Simulation summary

[r2SCAN] NiSi2 [Fm-3m], added Cd atom, having taken the site of one Si, which it pushed off: Bader charge on Cd = 0.28 e, Cd site moment, m(Cd) = 0 μB, relaxation volume = 24.9 Å^3, minimum Cd-Ni distance = 2.53 Å, minimum Cd-Si distance = 2.63 Å
[r2SCAN] cubic TiC (titanium(IV) carbide) [Fm-3m], one added atom of cadmium, having replaced one C by kick-out, that C pushed off its site: Bader charge on Cd = -0.07 e, Cd site moment, m(Cd) = 0 μB, relaxation volume = 22.6 Å^3, minimum Cd-C distance = 2.33 Å, minimum Cd-Ti distance = 2.41 Å
[r2SCAN] zinc-blende CdTe [F-43m], Cd on Te's site, charge 0: q_Bader(Cd) averaged over 2 atoms 4.7 Å from the defect center = 0.58 e, q_Bader(Te) averaged over 2 atoms 4.7 Å from the defect center = -0.60 e, q_Bader(Cd) averaged over 2 atoms 4.9 Å from the defect center = 0.59 e, net atomic charge from Bader analysis for one Te atom 5.5 Å from the center of the defect = -0.61 e, net atomic charge from Bader analysis for one Cd atom 5.5 Å from the center of the defect = 0.60 e
[r2SCAN] hexagonal TiB2 (titanium diboride) [P6/mmm], migration of the cadmium interstitial: Bader charge on Cd in the most stable configuration = -0.50 e, μ(Cd) in the lowest-energy state = 0 μB, defect-induced volume change upon relaxation, lowest-energy state = 27.0 Å^3, d_min(Cd-B) in the lowest-energy configuration = 2.03 Å, d_min(Cd-Ti) in the lowest-energy configuration = 2.50 Å
[r2SCAN] NbC [Fm-3m], Cd migration by the vacancy mechanism, on C's site, paired with a vacancy of C: Bader atomic charge of cadmium in the transition-state configuration = -0.28 e, transition-state cadmium magnetic moment = 0 μB, saddle-point relaxation volume = 20.6 Å^3, minimum Cd-C distance at the transition state = 2.15 Å, minimum Cd-Nb distance at the transition state = 2.50 Å